First-principles data

crystal  space group  case  functional  E_vac − E_VBM [eV]  lab value
stishovite (SiO2)  P42/mnm  (100) surface  r2SCAN meta-GGA  8.93  SiO2 (amorphous): ionisation energy 9.4 eV
As2O3(20-21) slab  P321  -  r2SCAN+rVV10  5.72  -
C42H22O2N6S8(01-1) slab  P-1  -  r2SCAN+rVV10  4.10  -
AsF5  I4/m  (121) surface  r2SCAN+rVV10  10.28  -
ordered Sn0.5Ge0.5P2(100) slab  Pbam  -  r2SCAN meta-GGA  5.49  -
RbAg(NO3)F(010) slab  Pnn2  -  r2SCAN meta-GGA  5.24  -
β-CaB4O7(010) slab  -  -  r2SCAN meta-GGA  6.54  -
AlPO4  P6422  (10-12) surface  r2SCAN meta-GGA  7.19  -
NaBa2BrO6(111) slab  Fm-3m  -  r2SCAN meta-GGA  3.78  -
K2Sn2Se3(010) slab  Pmmn  -  r2SCAN+rVV10  4.29  -
K2SrRu2O7(001) slab  I4/mmm  -  r2SCAN meta-GGA  3.36  -
BaSO4(100) slab  P-43m  -  r2SCAN meta-GGA  5.50  -